Relaxed structures from a DFT study of As on S's site in Ge4Se3S (P-1)

They can include metastable forms and reference structures, such as a clean host or a free molecule. Learned potentials proposed many of the starting structures, and made any amorphous part.

A periodic cell (AsGe32S7Se24, charge +1), relaxed in r2SCAN+rVV10:
64
Lattice="-11.7588 0.0165 -0.0215 3.5389 -2.9523 -10.8487 -3.7098 -11.5476 0.0072" pbc="T T T"
Ge -11.788 -13.416 -9.566
Ge -5.903 -13.427 -9.498
Ge -9.337 -10.548 -9.459
Ge -1.106 -7.672 -9.492
Ge -6.972 -7.618 -9.528
Ge -3.458 -10.575 -9.387
Ge -4.575 -4.798 -9.437
Ge 1.324 -4.8 -9.431
Se -8.408 -13.8 -9.255
Se -0.103 -10.899 -9.257
Se -9.479 -8.007 -9.285
Se -7.082 -5.112 -9.256
Se -2.525 -13.805 -9.233
Se -5.984 -10.898 -9.178
Se -3.598 -8.042 -9.16
Se -1.196 -5.132 -9.204
S -8.91 -10.897 -7.076
S -10.008 -5.129 -7.075
S -4.137 -5.113 -7.054
Se -7.643 -2.163 -7.067
S -2.994 -10.946 -7.023
Se -0.657 -8.006 -6.994
Se -6.587 -7.923 -7.011
Se -1.769 -2.209 -7
Ge -8.82 -13.316 -6.75
Ge -12.362 -10.55 -6.754
Ge -9.905 -7.569 -6.768
Ge -2.949 -13.355 -6.717
Ge -6.533 -10.481 -6.699
Ge -4.068 -7.519 -6.683
Ge -7.653 -4.688 -6.678
Ge -1.732 -4.746 -6.71
Ge -11.239 -4.079 -4.308
Ge -8.879 -1.196 -4.291
Ge -2.013 -6.979 -4.154
Ge -4.353 -9.752 -4.148
Ge -10.209 -9.721 -4.144
Ge -3.124 -1.121 -4.106
Ge -7.945 -6.845 -3.985
Ge -5.521 -3.884 -3.957
As -8.731 -3.728 -3.976
Se -10.119 -12.278 -3.853
Se -4.307 -12.284 -3.853
Se -11.244 -6.585 -3.879
S -1.966 -9.378 -3.815
S -7.847 -9.308 -3.809
Se -5.435 -6.425 -3.823
S -3.095 -3.532 -3.814
Se -11.793 -3.615 -1.786
Se -4.878 -9.344 -1.652
Se -2.444 -6.463 -1.657
Se -9.385 -0.735 -1.749
Se -10.753 -9.368 -1.632
Se -3.54 -0.659 -1.593
Ge -13.271 -9.758 -1.468
Se -8.318 -6.499 -1.481
Ge -8.444 -3.963 -1.496
Ge -2.547 -3.914 -1.473
Se -5.931 -3.562 -1.468
Ge -7.399 -9.663 -1.438
Ge -0.099 -1.13 -1.364
Ge -10.848 -6.837 -1.347
Ge -4.936 -6.826 -1.317
Ge -6.047 -1.009 -1.321
